{"compound": "the gas-phase dissociative ionization e⁻ + RuOF4 → RuF4⁺ + O + 2 e⁻", "method": "r2SCAN-D4//ωB97X-D3(BJ)", "remark": "not checked against measurements; a ground state's spin is unsure", "reaction threshold energy from thermochemistry at 0 K [eV]": 15.19}
{"compound": "gas-phase ion-pair formation e⁻ + NHtBu → (CH3)2CNH⁺ + CH3⁻ + e⁻", "system": "parent molecule: tert-butylaminyl radical", "method": "CCSD(T)//ωB97X-D3(BJ)", "remark": "not checked against measurements", "reaction threshold energy from thermochemistry at 0 K [eV]": 9.68}
{"compound": "dissociative (e,2e) reaction of gas-phase RuCl(CO) leading to neutral Ru(CO) and the Cl⁺ ion", "method": "r2SCAN-D4//ωB97X-D3(BJ)", "remark": "not checked against measurements; a ground state's spin is unsure", "reaction threshold energy from thermochemistry at 0 K [eV]": 16.64}
{"compound": "gas-phase ion-pair formation e⁻ + SiMe2(CF3) → SiMe(CF3)⁻ + CH3⁺ + e⁻", "method": "PBE0-D3(BJ)//ωB97X-D3(BJ)", "remark": "not checked against measurements", "reaction threshold energy from thermochemistry at 0 K [eV]": 11.39}
{"compound": "gas-phase dissociative ionization e⁻ + TMDSO → CH3SiHOSiH(CH3)2⁺ (rearranged) + CH3 + 2 e⁻", "system": "parent molecule: 1,1,3,3-tetramethyldisiloxane", "method": "r2SCAN-D4//ωB97X-D3(BJ)", "remark": "not checked against measurements", "reaction threshold energy from thermochemistry at 0 K [eV]": 9.85}
{"compound": "the gas-phase dissociative electron attachment e⁻ + RhI2 → RhI⁻ + I", "method": "PBE0-D3(BJ)//ωB97X-D3(BJ)", "remark": "not checked against measurements; a ground state's spin is unsure", "reaction threshold energy from thermochemistry at 0 K [eV]": 0.54}
{"compound": "the gas-phase dissociative electron attachment e⁻ + TeCl(SMe) → Te(SMe)⁻ + Cl", "method": "r2SCAN-D4//ωB97X-D3(BJ)", "remark": "not checked against measurements", "reaction threshold energy from thermochemistry at 0 K [eV]": 0.79}
{"compound": "electron-impact fragmentation of Zr(OH)2 gas into the positive ion Zr(OH)⁺ and the negative ion OH⁻", "method": "CCSD(T)//ωB97X-D3(BJ)", "remark": "not checked against measurements; a ground state's spin is unsure", "reaction threshold energy from thermochemistry at 0 K [eV]": 9.89}